First-principles data

Calculations on ordered Mg0.5Cd0.5S (P3m1) (-1% biaxial strain in the (10-10) plane) with r²SCAN yield a hole conductivity effective mass (directional harmonic mean) of 0.607 mₑ, a strain energy per atom of 1.229 meV per atom and an average in-plane stress (tensile positive) of -0.819 GPa. With SCAN, we obtain for Ba3Ga2O6 (I4/mmm) a hole conductivity effective mass (directional harmonic mean) of 1.202 mₑ. Calculations on Li2O (Pnma) (+0.75% uniaxial strain along [001]) with r²SCAN (remark: doubtful) yield a hole conductivity effective mass (directional harmonic mean) of 1.559 mₑ. With TASK, we obtain for Rb2NaAuH6 (I4/mmm) a hole conductivity effective mass (directional harmonic mean) of 1.173 mₑ. With MGGAC, we obtain for thortveitite (Sc2Si2O7) (C2/m) (at 3 GPa) a hole conductivity effective mass (directional harmonic mean) of 3.137 mₑ. Calculations on Mg2LaZnAs3 (P6_3/mmc) (on the lattice of Mg2LaZnP3) with PBEsol (remark: doubtful: the gap is so narrow that the bands may be inverted) yield a hole conductivity effective mass (directional harmonic mean) of 0.188 mₑ. Calculations on ordered Hg0.5Cd0.5S0.5Se0.5 (Cm) with r²SCAN yield a hole conductivity effective mass (directional harmonic mean) of 0.133 mₑ. Calculations on CdAl2Se4 (I-4) (on the lattice of CdAl2S4) with LDA yield a hole conductivity effective mass (directional harmonic mean) of 0.315 mₑ. With r²SCAN, we obtain for Sr3MgFe2O9 (P-3m1) a hole conductivity effective mass (directional harmonic mean) of 1.302 mₑ and a maximum site-projected spin moment of 2.467 μ_B. Calculations on Ba2SbBr (R-3m) with PBEsol yield a hole conductivity effective mass (directional harmonic mean) of 0.540 mₑ, a shear modulus (VRH average) of 12.82 GPa, a Hill-averaged Young's modulus of 32.41 GPa, a single-crystal elastic constant C11 of 45.70 GPa and a single-crystal elastic constant C12 of 16.13 GPa. Calculations on MgZn3TeSe3 (Cm) with r²SCAN yield a hole conductivity effective mass (directional harmonic mean) of 0.385 mₑ. With LDA, we obtain for Hf2Sn3S4Se6 (P3m1) (+0.75% biaxial strain in the (0001) plane) a hole conductivity effective mass (directional harmonic mean) of 0.268 mₑ. Calculations on ordered Rb0.4Na0.6Br (C2/m) with SCAN yield a hole conductivity effective mass (directional harmonic mean) of 1.392 mₑ. Calculations on BaSrZr2O6 (Imm2) (-2% uniaxial strain along [100]) with r²SCAN (remark: doubtful) yield a hole conductivity effective mass (directional harmonic mean) of 2.335 mₑ. With LDA, we obtain for Ba2In2O5 (Ima2) (remark: doubtful) a hole conductivity effective mass (directional harmonic mean) of 0.704 mₑ. Calculations on ordered W0.5Mo0.5S1.25Te0.75 (P3m1) (-2.4% uniaxial strain along [11-20]) with rev-vdW-DF2 (remark: doubtful: the gap is so narrow that the bands may be inverted) yield a hole conductivity effective mass (directional harmonic mean) of 1.129 mₑ. Calculations on C4H5NO4Te (P-1) with LDA (remark: doubtful) yield a hole conductivity effective mass (directional harmonic mean) of 4.732 mₑ. Calculations on C3H5N9 (P-1) with LDA yield a hole conductivity effective mass (directional harmonic mean) of 5.491 mₑ. With PBEsol, we obtain for ordered Hf0.5Zr0.5O2 (Pmmn) (remark: doubtful) a hole conductivity effective mass (directional harmonic mean) of 1.683 mₑ. Calculations on Cs2MgSi (Cmcm) with SOGGA yield a hole conductivity effective mass (directional harmonic mean) of 0.584 mₑ, a shear modulus (VRH average) of 5.93 GPa, a Hill-averaged Young's modulus of 15.53 GPa, a Poisson's ratio (Voigt–Reuss–Hill average) of 0.308 and a longitudinal sound speed in the polycrystalline material of 2.531 km s⁻¹. With rev-vdW-DF2, we obtain for 1T-HfSe2 (P-3m1) (+1.5% uniaxial strain along [0001]) a hole conductivity effective mass (directional harmonic mean) of 0.240 mₑ, a strain energy per atom of 0.542 meV per atom and a uniaxial stress (+ tensile, − compressive) of 0.518 GPa. Calculations on SnWO5 (C2) with optPBE-vdW yield a hole conductivity effective mass (directional harmonic mean) of 3.162 mₑ. With rev-vdW-DF2, we obtain for Y2S2Se (R-3m) a hole conductivity effective mass (directional harmonic mean) of 1.064 mₑ, a shear modulus (VRH average) of 16.46 GPa, a Hill-averaged Young's modulus of 42.33 GPa, a single-crystal elastic constant C11 of 95.34 GPa and a single-crystal elastic constant C12 of 27.85 GPa. Calculations on BaCrO4 (I41/a) (at 10 GPa) with r²SCAN yield a hole conductivity effective mass (directional harmonic mean) of 1.945 mₑ.